Simulation summary

Formula  System  Theory  Remark  Result
fluorinated silicate glass (SiOF) containing 7 at.% F (Si$_{36}$F$_{8}$O$_{68}$ cell)  one He atom, closest guest–host pair He···O at 2.37 Å, in one cell's bottleneck, bounded by a ring of 7 Si plus 7 O and centred 2.1 Å from the nearest atom of the glass without the guest  r2SCAN on r2SCAN+rVV10 geometries  not checked against measurements; the glass is a bond-switching model  E$_{a}$ for permeation (highest transition state on the easiest route through the glass vs. the free gas) 0.21 eV; diffusion barrier (highest point on the lowest-barrier path through the glass, relative to the lowest-energy site) 0.22 eV
organosilicate glass (SiCOH) with two methyl groups to three Si (modelled as Si27C18O45H54)  one H2O molecule, at one cell's bottleneck, centred 2.19 Å from the nearest atom of the undisturbed glass, closest contact H to H 2.23 Å  rev-vdW-DF2 on r2SCAN+rVV10 geometries  not checked against measurements; the glass is a bond-switching model; a lower path may be missing; the top is approximate, as no saddle converged  E$_{a}$ for permeation (highest transition state on the easiest route through the glass vs. the free gas) -0.20 eV; diffusion barrier (highest point on the lowest-barrier path through the glass, relative to the lowest-energy site) 0.23 eV
hydrogenated a-Si containing 10 atomic percent hydrogen (represented by H$_{12}$Si$_{108}$)  one HCl molecule, bottleneck of a single cell, Si16 ring, center 1.29 Å from nearest unperturbed host atom, min. contact H–H 1.34 Å  rev-vdW-DF2 on r2SCAN+rVV10 geometries  not checked against measurements; a learned potential made the glass; for the intact gas, which may also react with the glass  E$_{a}$ for permeation (highest transition state on the easiest route through the glass vs. the free gas) 1.76 eV; diffusion barrier (highest point on the lowest-barrier path through the glass, relative to the lowest-energy site) 1.76 eV
hydrogenated amorphous carbon (a-C:H) with 36% H (modelled as C96H54)  one He atom  PBE0-D3(BJ) on r2SCAN+rVV10 geometries  not checked against measurements; the glass is a bond-switching model  median percolation barrier for permeation through 5 glass cells, each measured from the free gas 0.42 eV; median diffusion activation energy E$_{D}$ (5 cells, maximum along the most favourable pathway through the glass, measured from the most stable site) 0.45 eV
amorphous SiO2 of ordinary density, built by bond switching  one H2 molecule, at one cell's bottleneck, in a ring of 8 Si and 8 O atoms, centred 2.12 Å from the nearest atom of the undisturbed glass, closest contact H to O 2.41 Å  r2SCAN+rVV10  this method missed its lab check on average over such films; the glass is a bond-switching model  E$_{a}$ for permeation (highest transition state on the easiest route through the glass vs. the free gas) 0.30 eV; diffusion barrier (highest point on the lowest-barrier path through the glass, relative to the lowest-energy site) 0.43 eV; zero-point energy correction to the permeation barrier 0.10 eV
Al$_{2}$O$_{3}$ in non-crystalline form  one He atom  r2SCAN+rVV10  not checked against measurements; a learned potential made the glass  median percolation barrier for permeation through 5 glass cells, each measured from the free gas 1.54 eV; median ZPE-corrected permeation barrier over 5 cells, from the free gas to the highest point of the easiest path through the amorphous network 1.64 eV; median diffusion activation energy E$_{D}$ (5 cells, maximum along the most favourable pathway through the glass, measured from the most stable site) 1.40 eV; diffusion barrier including zero-point energy, from the lowest-energy site to the top of the easiest path through the glass (median over 5 cells) 1.44 eV
a-SiOCN containing 11 at.% H (Si$_{40}$O$_{40}$N$_{18}$C$_{10}$H$_{14}$ cell)  one Ar atom, bottleneck geometry for a single cell: centre to nearest atom of the empty glass 1.81 Å, ring composition 7 Si, 2 N and 5 O, shortest guest–glass separation Ar···O 2.50 Å  rev-vdW-DF2 on r2SCAN+rVV10 geometries  not checked against measurements; the glass is a bond-switching model  E$_{a}$ for permeation (highest transition state on the easiest route through the glass vs. the free gas) 2.74 eV; diffusion barrier (highest point on the lowest-barrier path through the glass, relative to the lowest-energy site) 3.01 eV
Nb$_{2}$O$_{5}$ in non-crystalline form  one He atom, closest guest–host pair He···O at 2.25 Å, in one cell's bottleneck, bounded by a ring of 6 Nb plus 6 O and centred 1.95 Å from the nearest atom of the glass without the guest  PBE0-D3(BJ) on r2SCAN+rVV10 geometries  not checked against measurements; a learned potential made the glass  E$_{a}$ for permeation (highest transition state on the easiest route through the glass vs. the free gas) 0.53 eV; diffusion barrier (highest point on the lowest-barrier path through the glass, relative to the lowest-energy site) 0.58 eV
amorphous organosilicate dielectric (SiCOH) averaging 0.33 methyl groups per silicon atom (simulated as Si$_{30}$C$_{10}$O$_{55}$H$_{30}$)  one N2 molecule, bottleneck of one cell, d(center–nearest atom) = 1.79 Å in the unperturbed host, guest–host d$_{min}$ = 2.48 Å for N···H  r2SCAN+rVV10  not checked against measurements; the glass is a bond-switching model; what the saddle joins is unconfirmed; the top is approximate, as no saddle converged  E$_{a}$ for permeation (highest transition state on the easiest route through the glass vs. the free gas) 0.03 eV; diffusion barrier (highest point on the lowest-barrier path through the glass, relative to the lowest-energy site) 0.25 eV; zero-point energy correction to the permeation barrier 0.02 eV
hydrogenated amorphous SiC with 42 atomic percent hydrogen (simulated as Si$_{40}$C$_{44}$H$_{60}$)  one Ne atom, bottleneck of one cell, d(center–nearest atom) = 1.71 Å in the unperturbed host, guest–host d$_{min}$ = 1.93 Å for Ne···H  r2SCAN+rVV10  not checked against measurements; the glass is a bond-switching model  E$_{a}$ for permeation (highest transition state on the easiest route through the glass vs. the free gas) 0.46 eV; diffusion barrier (highest point on the lowest-barrier path through the glass, relative to the lowest-energy site) 0.56 eV; zero-point energy correction to the permeation barrier 0.03 eV
amorphous SiO$_{2}$ (OH/Si = 1/6, modeled as Si$_{36}$O$_{75}$H$_{6}$)  one CO2 molecule, closest guest–host pair C···O at 2.44 Å, in one cell's bottleneck, bounded by a ring of 9 Si plus 9 O and centred 1.22 Å from the nearest atom of the glass without the guest  r2SCAN on r2SCAN+rVV10 geometries  not checked against measurements; the glass is a bond-switching model; a lower path may be missing  E$_{a}$ for permeation (highest transition state on the easiest route through the glass vs. the free gas) 1.52 eV; diffusion barrier (highest point on the lowest-barrier path through the glass, relative to the lowest-energy site) 1.73 eV
borophosphosilicate glass with a 3:2:14 molar ratio of boron to phosphorus to silicon (model composition Si$_{28}$B$_{6}$P$_{4}$O$_{75}$)  one H2 molecule, at the diffusion bottleneck of one supercell, ring containing 7 Si, 1 B, 3 P and 11 O, centred 2.42 Å from the nearest atom of the undistorted network, closest approach H···O 2.25 Å  r2SCAN+rVV10  not checked against measurements; the glass is a bond-switching model  E$_{a}$ for permeation (highest transition state on the easiest route through the glass vs. the free gas) 0.12 eV; diffusion barrier (highest point on the lowest-barrier path through the glass, relative to the lowest-energy site) 0.27 eV; zero-point energy correction to the permeation barrier 0.12 eV
hydrogenated amorphous silicon carbonitride (SiCN:H) with 21% H (modelled as Si46N32C26H28)  one Xe atom, at one cell's bottleneck, in a ring of 10 Si, 5 C and 5 N atoms, centred 1.66 Å from the nearest atom of the undisturbed glass, closest contact Xe to H 2.37 Å  PBE0-D3(BJ) on r2SCAN+rVV10 geometries  not checked against measurements; the glass is a bond-switching model; counted from a lower form of the glass  E$_{a}$ for permeation (highest transition state on the easiest route through the glass vs. the free gas) 3.32 eV; diffusion barrier (highest point on the lowest-barrier path through the glass, relative to the lowest-energy site) 3.79 eV
amorphous silicon oxycarbide with 9% C and no H (modelled as Si42C10O64)  one NH3 molecule, at one cell's bottleneck, in a ring of 9 Si, 2 C and 7 O atoms, centred 1.71 Å from the nearest atom of the undisturbed glass, closest contact N to Si 1.90 Å  rev-vdW-DF2 on r2SCAN+rVV10 geometries  not checked against measurements; the glass is a bond-switching model; for the intact gas, which may also react with the glass  E$_{a}$ for permeation (highest transition state on the easiest route through the glass vs. the free gas) 0.58 eV; diffusion barrier (highest point on the lowest-barrier path through the glass, relative to the lowest-energy site) 1.85 eV
organosilicate glass (SiCOH) with 25% of its bridges as Si-CH$_{2}$-Si (Si$_{32}$C$_{16}$O$_{48}$H$_{32}$ model)  one HF molecule, bottleneck of one cell, d(center–nearest atom) = 2.26 Å in the unperturbed host, guest–host d$_{min}$ = 1.99 Å for H···H  rev-vdW-DF2 on r2SCAN+rVV10 geometries  not checked against measurements; the glass is a bond-switching model  E$_{a}$ for permeation (highest transition state on the easiest route through the glass vs. the free gas) -0.21 eV; diffusion barrier (highest point on the lowest-barrier path through the glass, relative to the lowest-energy site) 0.38 eV
Si$_{4}$O$_{5}$N$_{2}$ in non-crystalline form  one HCl molecule, bottleneck geometry for a single cell: centre to nearest atom of the empty glass 1.86 Å, ring composition 8 Si, 4 N and 4 O, shortest guest–glass separation H···O 2.03 Å  PBE0-D3(BJ) on r2SCAN+rVV10 geometries  not checked against measurements; a learned potential made the glass; for the intact gas, which may also react with the glass  E$_{a}$ for permeation (highest transition state on the easiest route through the glass vs. the free gas) 2.74 eV; diffusion barrier (highest point on the lowest-barrier path through the glass, relative to the lowest-energy site) 3.01 eV
amorphous phosphosilicate with a 1:8 phosphorus-to-silicon atom ratio (represented by Si$_{32}$P$_{4}$O$_{74}$)  one Cl2 molecule, bottleneck of one cell, d(center–nearest atom) = 1.71 Å in the unperturbed host, guest–host d$_{min}$ = 2.73 Å for Cl···O  rev-vdW-DF2 on r2SCAN+rVV10 geometries  not checked against measurements; the glass is a bond-switching model; the gas only turns or shifts at the saddle  E$_{a}$ for permeation (highest transition state on the easiest route through the glass vs. the free gas) 1.87 eV; diffusion barrier (highest point on the lowest-barrier path through the glass, relative to the lowest-energy site) 2.43 eV
hydrogenated amorphous silicon nitride (a-SiN:H, 20 at.% H, Si$_{44}$N$_{62}$H$_{26}$ supercell)  one CH4 molecule, one cell, at the bottleneck, ring composition Si9N9, d(center–nearest atom, pristine glass) = 1.23 Å, contact d$_{min}$ = 1.59 Å (H···H)  rev-vdW-DF2 on r2SCAN+rVV10 geometries  not checked against measurements; the glass is a bond-switching model  E$_{a}$ for permeation (highest transition state on the easiest route through the glass vs. the free gas) 3.36 eV; diffusion barrier (highest point on the lowest-barrier path through the glass, relative to the lowest-energy site) 2.98 eV
GeS$_{2}$ in non-crystalline form  one Ar atom, closest guest–host pair Ar···S at 3.12 Å, in one cell's bottleneck, bounded by a ring of 9 Ge plus 9 S and centred 2.43 Å from the nearest atom of the glass without the guest  PBE0-D3(BJ) on r2SCAN+rVV10 geometries  not checked against measurements; a learned potential made the glass; the top is approximate, as no saddle converged  E$_{a}$ for permeation (highest transition state on the easiest route through the glass vs. the free gas) 0.31 eV; diffusion barrier (highest point on the lowest-barrier path through the glass, relative to the lowest-energy site) 0.55 eV
hydrogenated amorphous silicon carbonitride (SiCN:H) with 39% H (modelled as Si36N22C28H54)  one triplet O2 molecule, at one cell's bottleneck, in a ring of 13 Si, 10 C and 3 N atoms, centred 1.84 Å from the nearest atom of the undisturbed glass, closest contact O to H 2.18 Å  r2SCAN on r2SCAN+rVV10 geometries  not checked against measurements; the glass is a bond-switching model; the search can miss sites where the gas takes an electron or reacts  E$_{a}$ for permeation (highest transition state on the easiest route through the glass vs. the free gas) 0.45 eV; diffusion barrier (highest point on the lowest-barrier path through the glass, relative to the lowest-energy site) 0.53 eV
amorphous HfSiO4  one Ar atom, at one cell's bottleneck, in a ring of 4 Hf, 2 Si and 6 O atoms, centred 2.01 Å from the nearest atom of the undisturbed glass, closest contact Ar to O 2.61 Å  PBE0-D3(BJ) on r2SCAN+rVV10 geometries  not checked against measurements; a learned potential made the glass; the top is approximate, as no saddle converged  E$_{a}$ for permeation (highest transition state on the easiest route through the glass vs. the free gas) 1.55 eV; diffusion barrier (highest point on the lowest-barrier path through the glass, relative to the lowest-energy site) 1.85 eV
amorphous Si2N2O  one N2 molecule, at one cell's bottleneck, in a ring of 5 Si, 4 N and 1 O atoms, centred 1.04 Å from the nearest atom of the undisturbed glass, closest contact N to O 2.19 Å  r2SCAN+rVV10  not checked against measurements; a learned potential made the glass; for the intact gas, which may also react with the glass  E$_{a}$ for permeation (highest transition state on the easiest route through the glass vs. the free gas) 6.49 eV; diffusion barrier (highest point on the lowest-barrier path through the glass, relative to the lowest-energy site) 6.24 eV; zero-point energy correction to the permeation barrier 0.08 eV
organosilicate glass (SiCOH) with CH3/Si = 1 (Si$_{22}$C$_{22}$O$_{33}$H$_{66}$ model)  one Xe atom, bottleneck of one cell, d(center–nearest atom) = 1.88 Å in the unperturbed host, guest–host d$_{min}$ = 2.90 Å for Xe···H  r2SCAN on r2SCAN+rVV10 geometries  not checked against measurements; the glass is a bond-switching model; what the saddle joins is unconfirmed; the barrier is only a lower bound for its path; one of the path's saddles is unconfirmed, so the barrier may be too low  E$_{a}$ for permeation (highest transition state on the easiest route through the glass vs. the free gas) 0.78 eV; diffusion barrier (highest point on the lowest-barrier path through the glass, relative to the lowest-energy site) 0.60 eV
amorphous Al3O3N  one Ar atom, at one cell's bottleneck, in a ring of 7 Al, 2 N and 5 O atoms, centred 0.81 Å from the nearest atom of the undisturbed glass, closest contact Ar to Al 2.39 Å  rev-vdW-DF2 on r2SCAN+rVV10 geometries  not checked against measurements; a learned potential made the glass; bonds of the glass change; a lower path may be missing  E$_{a}$ for permeation (highest transition state on the easiest route through the glass vs. the free gas) 5.18 eV; diffusion barrier (highest point on the lowest-barrier path through the glass, relative to the lowest-energy site) 4.03 eV
TiO$_{2}$ in non-crystalline form  one H2 molecule, closest guest–host pair H···O at 1.91 Å, in one cell's bottleneck, bounded by a ring of 4 Ti plus 4 O and centred 1.83 Å from the nearest atom of the glass without the guest  r2SCAN on r2SCAN+rVV10 geometries  not checked against measurements; a learned potential made the glass; for the intact gas, which may also react with the glass  E$_{a}$ for permeation (highest transition state on the easiest route through the glass vs. the free gas) 1.54 eV; diffusion barrier (highest point on the lowest-barrier path through the glass, relative to the lowest-energy site) 1.30 eV
a-SiBCN containing 8 at.% H (Si$_{28}$B$_{24}$N$_{54}$C$_{8}$H$_{10}$ cell)  one CH4 molecule, bottleneck of a single cell, ring of 8 Si + 3 B + 11 N, center 1.61 Å from nearest unperturbed host atom, min. contact H–H 1.89 Å  PBE0-D3(BJ) on r2SCAN+rVV10 geometries  not checked against measurements; the glass is a bond-switching model; for the intact gas, which may also react with the glass  E$_{a}$ for permeation (highest transition state on the easiest route through the glass vs. the free gas) 1.77 eV
amorphous Si3N4  one Kr atom, at one cell's bottleneck, in a ring of 5 Si and 5 N atoms, centred 1.04 Å from the nearest atom of the undisturbed glass, closest contact Kr to Si 2.20 Å  PBE0-D3(BJ) on r2SCAN+rVV10 geometries  not checked against measurements; a learned potential made the glass; bonds of the glass change  E$_{a}$ for permeation (highest transition state on the easiest route through the glass vs. the free gas) 8.39 eV; diffusion barrier (highest point on the lowest-barrier path through the glass, relative to the lowest-energy site) 6.50 eV
Al$_{2}$SiO$_{5}$ in non-crystalline form  one He atom, bottleneck geometry for a single cell: centre to nearest atom of the empty glass 1.78 Å, ring composition 3 Al, 2 Si and 5 O, shortest guest–glass separation He···O 2.06 Å  r2SCAN on r2SCAN+rVV10 geometries  not checked against measurements; a learned potential made the glass  E$_{a}$ for permeation (highest transition state on the easiest route through the glass vs. the free gas) 1.12 eV